cubic lanthanum oxide [No. 206], substitutional Zr impurity at the La site (ZrLa) (site 2 of 2), 1 in every 16 substituted
functional: SevenNet-l3i5 (machine-learned potential)
ΔE_sub: 0.6 eV

MgZn4CdO6 (magnesium zinc cadmium oxide) [No. 5]
functional: PBE
electron effective mass: 0.14 mₑ